DFT results

Q: What does RPBE give for a (0001) slab of Ni₂SnTe₂ (#194)?
A: The ΔE_COOH* (RPBE) is 0.59 eV, the ΔE_HCOO* (RPBE) is 0.52 eV and the ΔE_COOH* − ΔE_HCOO* calculated with RPBE is 0.062 eV.

Task: estimate the RPBE result for the (100) surface of AuAs2 (C2/c) (remark: relaxed again to a volume 8% larger than its try's).
Answer: ΔE_COOH* (RPBE) -0.17 eV, ΔE_HCOO* (RPBE) -0.19 eV and ΔE_COOH* − ΔE_HCOO* calculated with RPBE 0.027 eV

Task: estimate the RPBE result for a (001) slab of Bi₅Cd₂In (#8) (remark: relaxed again to a volume 9% larger than its try's).
Answer: ΔE_COOH* (RPBE) 0.20 eV and ΔE_CO* − ΔE_COOH* calculated with RPBE -0.21 eV

Task: estimate the RPBE result for the (0001) surface of D019 Fe3Sn (P63/mmc) (slab: large).
Answer: ΔE_COOH* (RPBE) -0.54 eV, ΔE_HCOO* (RPBE) -1.14 eV and ΔE_COOH* − ΔE_HCOO* calculated with RPBE 0.60 eV

Task: estimate the RPBE result for a (100) slab of AuBi₂Pd₈ (#12).
Answer: ΔE_COOH* (RPBE) -0.22 eV, ΔE_HCOO* (RPBE) -0.30 eV and ΔE_COOH* − ΔE_HCOO* calculated with RPBE 0.07 eV

Task: estimate the RPBE result for the (010) surface of YFe6Al6 (Immm).
Answer: ΔE_COOH* (RPBE) -1.07 eV, ΔE_HCOO* (RPBE) -2.10 eV and ΔE_COOH* − ΔE_HCOO* calculated with RPBE 1.030 eV

Q: What does RPBE give for the (11-20) surface of Fe7Al3 (R-3m) (slab: large)?
A: The ΔE_COOH* (RPBE) is -0.90 eV, the ΔE_HCOO* (RPBE) is -1.41 eV and the ΔE_COOH* − ΔE_HCOO* calculated with RPBE is 0.502 eV.

Task: estimate the RPBE result for a (0001) slab of Ni₂SbSe₂ (#194).
Answer: ΔE_COOH* (RPBE) 0.45 eV, ΔE_HCOO* (RPBE) 0.93 eV and ΔE_COOH* − ΔE_HCOO* calculated with RPBE -0.479 eV

Task: estimate the RPBE result for a (010) slab of GeNiSb (#61).
Answer: ΔE_COOH* (RPBE) 0.02 eV

Task: estimate the RPBE result for a (100) slab of InNi₄Sb (#63) (slab: large).
Answer: ΔE_COOH* (RPBE) -1.10 eV, ΔE_HCOO* (RPBE) -1.31 eV and ΔE_COOH* − ΔE_HCOO* calculated with RPBE 0.21 eV

Task: estimate the RPBE result for a (100) slab of AuBi₂ (#15) (remark: relaxed again to a volume 9% larger than its try's).
Answer: ΔE_COOH* (RPBE) 0.27 eV, ΔE_HCOO* (RPBE) -0.27 eV and ΔE_COOH* − ΔE_HCOO* calculated with RPBE 0.536 eV

Q: What does RPBE give for a (100) slab of FeSn₃ (#64)?
A: The ΔE_COOH* (RPBE) is 0.16 eV, the ΔE_HCOO* (RPBE) is -0.58 eV and the ΔE_COOH* − ΔE_HCOO* calculated with RPBE is 0.74 eV.